First-principles data

| compound | space group | case | functional | mean distance from O to 2 Si neighbours (for the defect's O, 64-site cell, one k-point) [Å] |
|---|---|---|---|---|
| diamond cubic Si | Fd-3m | Pt on Si's site next to interstitial O, charge -1, Cs symmetry | HSE06 at r2SCAN's lattice | 1.623 |